First-principles data

Q: What does r²SCAN give for C2F4Lu3Sc in Cm (remark: doubtful)?
A: The ε∞ (isotropic average) is 5.881 and the zero-frequency electronic refractive index (directional average) is 2.425.

Q: What does r²SCAN give for NaO6Pb2Sc in R3?
A: The ε∞ (isotropic average) is 5.620 and the zero-frequency electronic refractive index (directional average) is 2.371.